| formula | symmetry | system | method | result |
|---|---|---|---|---|
| Ge4S6SeTe | R3m | - | DFT (PBEsol) | density of electronic states g(E) within roughly 0.4 eV on either side of the Fermi level 0.298 states/eV per atom |
| Sc2BiS | C2/m | - | HISS+SOC | density of electronic states g(E) within roughly 0.4 eV on either side of the Fermi level 0.379 states/eV per atom |
| Ag3Al5 | P1 | neutral Al vacancy (site 5 of 5), 32-atom cell | DFT (LDA) | density of electronic states g(E) within roughly 0.4 eV on either side of the Fermi level 0.339 states/eV per atom |
| MgTi2Rh3 | P4/mmm | - | optB86b-vdW | density of electronic states g(E) within roughly 0.4 eV on either side of the Fermi level 0.808 states/eV per atom |
| Ru2CuZn9 | P4/mmm | - | r2SCAN+SOC | density of electronic states g(E) within roughly 0.4 eV on either side of the Fermi level 0.386 states/eV per atom |
| CrCoP | Pnma | Se atom occupying a P lattice site, 1 in 8 | DFT (r2SCAN) | density of electronic states g(E) within roughly 0.4 eV on either side of the Fermi level 0.832 states/eV per atom; near-EF spin polarization 34.62 %; total spin magnetic moment of the cell 20.96 μ_B; maximum atom-resolved spin moment 2.596 μ_B |
| BaMg6Ag2 | P4/mmm | neutral Mg-on-Ag antisite defect, 36-atom cell | mBEEF | density of electronic states g(E) within roughly 0.4 eV on either side of the Fermi level 0.486 states/eV per atom |
| HgSnSe | Cmme | - | DFT (LDA) | density of electronic states g(E) within roughly 0.4 eV on either side of the Fermi level 0.181 states/eV per atom |
| SrNb6Sn6 | P6/mmm | neutral Nb-site vacancy, 26-atom cell | DFT (r2SCAN) | density of electronic states g(E) within roughly 0.4 eV on either side of the Fermi level 0.646 states/eV per atom |
| AlInCu | Ima2 | - | DFT (PBEsol) | density of electronic states g(E) within roughly 0.4 eV on either side of the Fermi level 0.351 states/eV per atom; mixing enthalpy with respect to I4/mcm Al2Cu and I4/mcm In2Cu 63.35 meV per atom |
| MnGa3 | P42/mnm | - | DFT (PBEsol) | density of electronic states g(E) within roughly 0.4 eV on either side of the Fermi level 0.379 states/eV per atom; near-EF spin polarization 19.11 %; maximum atom-resolved spin moment 0.957 μ_B |
| C15 NbCo2 | Fd-3m | Sb atom occupying a Co lattice site, 6.25% Sb | r2SCAN+rVV10 | density of electronic states g(E) within roughly 0.4 eV on either side of the Fermi level 1.355 states/eV per atom |